DFT results

AsO2 in Pnma / r2SCAN+D4 / calculated smallest direct gap: 4.71 eV